Simulation summary

r2SCAN+rVV10 with HSE06 band edges gives P42/mnm ZnSb2O6(100) on P43212 Y2Ge2O7(001) a valence offset (film less substrate) of -0.35 eV and a conduction offset (film less substrate) of -3.36 eV.